Computed values

With r2SCAN meta-GGA, we obtain for orthorhombic Sc$_{3}$BO$_{6}$ in Cmc2$_{1}$ an energy of formation of -3.51 eV per atom. With r2SCAN meta-GGA, we obtain for orthorhombic Sm$_{3}$Ir$_{3}$Zn in Cmcm an energy of formation of -0.79 eV per atom. When Sc2O3 (Ia-3) is measured, the formation enthalpy is -1905 kJ/mol. Calculations on Gd2S3-type Sc$_{2}$O$_{3}$ with r2SCAN meta-GGA yield an energy of formation of -3.69 eV per atom. With r2SCAN meta-GGA, we obtain for tetragonal ThZnAsN in P4/nmm an energy of formation of -1.32 eV per atom. Calculations on tetragonal ZnMnSnO$_{4}$ in P4$_{1}$22 with r2SCAN+U yield an energy of formation of -1.90 eV per atom. Calculations on chalcopyrite CuBSe2 in I-42d with HSE06 hybrid DFT yield an energy of formation of -0.24 eV per atom. With r2SCAN meta-GGA, we obtain for LiSr3Tl in Cmcm an energy of formation of -0.24 eV per atom. Calculations on orthorhombic ZrGe$_{2}$ in Cmcm with r2SCAN meta-GGA yield an energy of formation of -0.62 eV per atom.